Computed values

Al7BN8 (space group Cm), interstitial Na, ordered structure, atoms exchanged with the bulk elements / rev-vdW-DF2 with HSE06 band edges (remark: a lower state may be missing; not checked against measurements) / defect formation energy at mid-gap: 3.37 eV / favoured charge state with the Fermi energy at the middle of the band gap: 1 e